First-principles data

| Compound | Space group | Functional | Result |
|---|---|---|---|
| Zr6CuP2 | P-62m | DFT-HSE06 | calculated band gap 0.00 eV |
| InAl2BP4 | R3m | DFT-r2SCAN | calculated Eg^dir 0.515 eV |